[DFT-PBEsol] 3C-CSi, As_C, 1 in 27: substitution energy E_sub = 3.43 eV